Computed values

DD-RSH-CAM gives Re on the In site (Re(In)) in indium gallium zinc oxide in R3m a minimum Re–O interatomic distance in charge state +1 of 2.04 Å and an off-center distance of the Re dopant, charge state +1 of 0.00 Å.